Computed values

Calculations on the band of the Ge-H stretch of GeH2 bonded to two Si (the lower in wavenumber of 2 such; one mode per cell) at the reacting site before the step Cl* + H* → HCl(g) (with both atoms from the first of two neighbouring top atoms that aren't dimerised (SiH-Cl and GeH-H); each site atom also has an outer H) on otherwise H-covered Si(001)-2×1 (2.4 nm² cell) with rev-vdW-DF2 yield a wave number (harmonic) of 2003 cm⁻¹. Calculations on the electron-impact fragmentation of SnH2(SiH3) gas into a rearranged SnH(SiH3)⁺ cation and the atomic anion H⁻ with CCSD(T)//ωB97X-D3(BJ) (remark: not checked against measurements) yield a 0 K thermochemical threshold energy of 8.81 eV. Calculations on an O–Si defect pair (O_N–Si_N) in beta-silicon nitride (most stable configuration of each charge state) with hybrid DFT (HSE06) (remark: it may have changed its form; not checked against measurements) yield a formation energy at +2% (001) biaxial strain relative to the unstrained crystal, q = 0 of -657 meV. With optB88-vdW//r²SCAN+rVV10, we obtain for the reaction O-H* + MoOCl4 → O-MoOCl3* + HCl on amorphous Al2O3 with 7.2 OH per nm² (1.11 nm² cell) (remark: r2SCAN+rVV10 missed its lab check on barriers; includes a surface proton's move; one patch of a glass that a learned potential made; other bonds change too; the slab has a lower form) a transition-state energy relative to the adsorbed state of 0.35 eV. Calculations on rutile-structured TiO2 with 1 magnesium substituted for titanium and 1 missing oxygen atom per 8 formula units (monodomain (001) epilayer, 0% biaxial strain, most stable arrangement identified, sp. gr. Cm, ideal rutile crystal axes a ≤ b, constant-strain conditions at 0 K) with DFT (PBEsol) (remark: the same calculation in r2SCAN+rVV10 missed its lab check; the cell is polar, so this may be a frozen ferroelectric's response; undoped rutile TiO2 comes out much too soft) yield a ⟨ε_s⟩ of 104, an out-of-plane static dielectric constant of 138, a static relative permittivity along the a axis of 86.8, a static permittivity ε_b of 86.8 and a static dielectric tensor component ε_cc of 138. Calculations on one Nb atom on a substrate-free 1H-MoS2 single layer with an isolated S vacancy in the upper atomic plane of S (at the first-order saddle point of the penetration path) with r²SCAN+rVV10 yield a height relative to the layer mid-plane (negative below) of -1.07 Å, a Nb Bader charge of 1.34 e, a Hirshfeld moment on Nb of 0.31 μB, a spin moment of the whole cell (N↑ − N↓) of 1 μB, a closest Nb–S distance of 2.30 Å and a closest Nb–Mo distance of 2.49 Å. With r²SCAN ΔSCF on HSE06 geometries, we obtain for a Si atom (bonded to 4 O at 1.53 to 1.70 Å; 1.5 Å from the defect's centre; 4.0 Å into the amorphous SiO2 from the interface) at an O dangling bond (backed by one Si) (charge -1; 5.5 Å into the amorphous SiO2 from the interface) in a stack of SiO2 on Si(001) under 1.5% biaxial tension (remark: atoms' shifts narrowly missed their lab check; one small model of the interface; the frozen core made Si's shifts 12% too large in test molecules; includes this model's interface dipole) a BE(Si 2p) − mean BE(Si 2p inside defect-free Si) of 1.21 eV. With DD-PBE0 on HSE06 geometries, we obtain for a native O interstitial (O_i) in MgO (magnesium oxide) (charge -1, spin 1/2, about D3d symmetry, nucleus: Mg with 6 O at 1.85 to 2.25 Å, 1.85 Å from the atom with the most spin, mean of 6 alike) (remark: this charge is never the stable one) a ²⁵Mg quadrupolar coupling constant C_Q of -18.6 MHz and a spin density integrated over the atom's Voronoi cell of -0.003 electrons. With r²SCAN with HSE06 band edges, we obtain for interstitial Zn in Ta3N5 in Cmcm (in the growth that favours it most, with chemical potentials relative to the elements of 0 eV for Zn) (remark: a lower state may be missing; not checked against measurements) a formation energy in the +2 charge state with the Fermi level at the valence band maximum of -2.48 eV and a defect formation energy E^f for a mid-gap Fermi level of -0.21 eV. Calculations on Hf(NMe2)4 adsorbed on bare bixbyite In2O3(111) (0.56 intact molecules per nm²) with r²SCAN+rVV10 (remark: not checked against measurements) yield an adsorption energy, negative when adsorption is favourable of -3.36 eV. Calculations on the dissociation of adsorbed SiBr3I into adsorbed SiBr3 and adsorbed I on the Si-terminated (021) surface of C49-TiSi2 (indexed with a < c < b) with rev-vdW-DF2 (remark: not checked against measurements) yield a ΔE_rxn (species adsorbed separately) of -1.40 eV. Calculations on the reaction AlI2* + CuCl* → AlClI2* + Cu* on Al-terminated θ-CuAl2(001) with rev-vdW-DF2 (remark: this method puts whole depositions too far uphill; the surface itself rearranges) yield a ΔE_rxn (species adsorbed separately) of 0.02 eV.